Simulation summary

We ran r2SCAN on CoScO3 (space group R3c, rhombohedral) and found that its clamped-ion permittivity ε_∞ computed with the r2SCAN functional is 7.97.

When Ca(IO3)2 (calcium iodate) (space group P2_1, monoclinic) is calculated with r2SCAN, the static dielectric constant κ is 7.